{"formula": "rock-salt NbC", "sg": "No. 225", "xc": "r2SCAN+rVV10", "crystal density [g/cm^3]": 7.78, "E_hull (compound itself excluded from the hull) [meV/atom]": -5, "cohesive energy per atom [eV/atom]": 7.91, "Fermi-level density of states [per eV per atom]": 0.35, "lab value": "density 7.82 g/cm³ (face-centred cubic), cohesive energy 8.31 eV per atom (NaCl type)"}
{"formula": "HfSeS", "sg": "No. 216", "xc": "DFT-r2SCAN", "crystal density [g/cm^3]": 6.50, "cohesive energy per atom [eV/atom]": 5.61}
{"formula": "AcPt4Bi", "sg": "No. 216", "xc": "r2SCAN+rVV10", "crystal density [g/cm^3]": 16.88, "cohesive energy per atom [eV/atom]": 5.80, "Fermi-level density of states [per eV per atom]": 0.329}
{"formula": "K3V(O2)4", "sg": "No. 121", "xc": "DFT-r2SCAN", "crystal density [g/cm^3]": 2.88, "E_hull (compound itself excluded from the hull) [meV/atom]": 159, "cohesive energy per atom [eV/atom]": 3.93}
{"formula": "CsRbSn2Bi2", "sg": "No. 187", "xc": "r2SCAN+rVV10", "crystal density [g/cm^3]": 5.88, "E_hull (compound itself excluded from the hull) [meV/atom]": 12, "cohesive energy per atom [eV/atom]": 2.63, "Fermi-level density of states [per eV per atom]": 0.02}
{"formula": "HIO", "sg": "No. 62", "xc": "r2SCAN+rVV10", "crystal density [g/cm^3]": 3.77, "E_hull (compound itself excluded from the hull) [meV/atom]": 109, "cohesive energy per atom [eV/atom]": 2.71}
{"formula": "RbWO3F", "sg": "No. 8", "xc": "DFT-r2SCAN", "crystal density [g/cm^3]": 5.82, "E_hull (compound itself excluded from the hull) [meV/atom]": -16, "cohesive energy per atom [eV/atom]": 5.61}
{"formula": "Cs2Pt", "sg": "No. 164", "xc": "DFT-r2SCAN", "crystal density [g/cm^3]": 5.55, "E_hull (compound itself excluded from the hull) [meV/atom]": 139, "cohesive energy per atom [eV/atom]": 2.36}
{"formula": "Cu2SiTe3", "sg": "Imm2", "xc": "DFT-r2SCAN", "crystal density [g/cm^3]": 5.72, "E_hull (compound itself excluded from the hull) [meV/atom]": 21, "cohesive energy per atom [eV/atom]": 3.32, "Fermi-level density of states [per eV per atom]": 0.12, "lab value": "Cu2SiTe3 (cubic): density 5.47 g/cm³ (possibly tetragonal)"}
{"formula": "Re3BeAlSi4", "sg": "Cm", "xc": "DFT-r2SCAN", "crystal density [g/cm^3]": 10.30, "cohesive energy per atom [eV/atom]": 5.87}
{"formula": "BaPbI", "sg": "No. 129", "xc": "r2SCAN+rVV10", "crystal density [g/cm^3]": 6.70, "E_hull (compound itself excluded from the hull) [meV/atom]": 92, "cohesive energy per atom [eV/atom]": 3.54, "Fermi-level density of states [per eV per atom]": 0.47}
{"formula": "ordered LiBr0.25Cl0.75", "sg": "No. 221", "xc": "DFT-r2SCAN", "crystal density [g/cm^3]": 2.51, "E_hull (compound itself excluded from the hull) [meV/atom]": 14, "cohesive energy per atom [eV/atom]": 3.42}
{"formula": "SrPd2Ag3", "sg": "No. 65", "xc": "DFT-r2SCAN", "crystal density [g/cm^3]": 8.52, "E_hull (compound itself excluded from the hull) [meV/atom]": -5, "Fermi-level density of states [per eV per atom]": 0.27}
{"formula": "Rb3BN2", "sg": "No. 15", "xc": "r2SCAN+rVV10", "crystal density [g/cm^3]": 3.89, "E_hull (compound itself excluded from the hull) [meV/atom]": 10, "cohesive energy per atom [eV/atom]": 3.61}
{"formula": "full-Heusler LuPd2Pb", "xc": "DFT-r2SCAN", "crystal density [g/cm^3]": 12.78, "E_hull (compound itself excluded from the hull) [meV/atom]": 11, "cohesive energy per atom [eV/atom]": 4.56, "Fermi-level density of states [per eV per atom]": 0.41}
{"formula": "Cs3AuO", "sg": "No. 194", "xc": "DFT-r2SCAN", "crystal density [g/cm^3]": 5.38, "E_hull (compound itself excluded from the hull) [meV/atom]": -21, "cohesive energy per atom [eV/atom]": 2.51}
{"formula": "α-LiGaO2", "sg": "R-3m", "xc": "r2SCAN+rVV10", "crystal density [g/cm^3]": 5.18, "E_hull (compound itself excluded from the hull) [meV/atom]": 18, "cohesive energy per atom [eV/atom]": 4.82, "lab value": "LiGaO2 (orthorhombic, class 2mm, Pna21): density 4.19 g/cm³"}
{"formula": "NbIrSb", "sg": "No. 216", "xc": "DFT-r2SCAN", "crystal density [g/cm^3]": 11.19, "E_hull (compound itself excluded from the hull) [meV/atom]": 167, "cohesive energy per atom [eV/atom]": 5.80, "Fermi-level density of states [per eV per atom]": 0.61}
{"formula": "Al(SeH)Se", "sg": "No. 28", "xc": "r2SCAN+D4", "crystal density [g/cm^3]": 3.53, "E_hull (compound itself excluded from the hull) [meV/atom]": 7}
{"formula": "C15 HfW2", "xc": "DFT-r2SCAN", "crystal density [g/cm^3]": 16.61, "E_hull (compound itself excluded from the hull) [meV/atom]": -166, "cohesive energy per atom [eV/atom]": 7.60, "Fermi-level density of states [per eV per atom]": 0.36, "lab value": "density 17.03 g/cm³ (Cu2Mg type)"}
{"formula": "MnCoAs2", "sg": "No. 164", "xc": "DFT-r2SCAN", "crystal density [g/cm^3]": 7.09, "E_hull (compound itself excluded from the hull) [meV/atom]": 3, "cohesive energy per atom [eV/atom]": 3.76, "Fermi-level density of states [per eV per atom]": 0.32}
{"formula": "YThPb6", "sg": "No. 225", "xc": "DFT-r2SCAN", "crystal density [g/cm^3]": 11.14, "E_hull (compound itself excluded from the hull) [meV/atom]": 7, "cohesive energy per atom [eV/atom]": 3.72, "Fermi-level density of states [per eV per atom]": 0.59}
{"formula": "Ni2AlSi3", "sg": "No. 224", "xc": "DFT-r2SCAN", "crystal density [g/cm^3]": 4.78, "cohesive energy per atom [eV/atom]": 4.95, "Fermi-level density of states [per eV per atom]": 0.19}
{"formula": "hexagonal NH4F", "xc": "optB86b-vdW", "crystal density [g/cm^3]": 1.00, "E_hull (compound itself excluded from the hull) [meV/atom]": -26, "lab value": "density 1.015 g/cm³ (hexagonal)"}